Simulation summary

When P on Si's site near the interface of SiO2 on Si(001) (located in Si, interface 1 at a distance of 3.7 Å) is calculated with r2SCAN (remark: one site in one model; shallow levels aren't counted), the q for all E_F within the Si band gap is 1 e.